Computed values

| Formula | Symmetry | System | Functional | Remark | Binding energy of interstitial S to the vacancy (positive if they attract, without zero-point energy) [eV] | Binding energy of interstitial S to the vacancy (positive if they attract, with zero-point energy) [eV] |
|---|---|---|---|---|---|---|
| orthorhombic Si2Zr | Cmcm | S trapped at a vacancy of Zr, S surrounded by 2 Si and 5 Zr, with matrix Si pushed off the lattice sites | DFT (r2SCAN) | not checked against measurements | 2.38 | 2.38 |